Calculated properties

Compound  Space group  System  Method  Result
orthorhombic ordered RuP0.5Sb0.5  Pmn21  (100) surface, slab thickness = 7.9 Å  DFT-PBE  density of states within about 0.2 eV of the Fermi level 0.784 states/eV per atom
PtPdSe2S2  P21/c  (001) surface, 8.4 Å film  DFT-PBEsol  surface energy 0.72 J/m2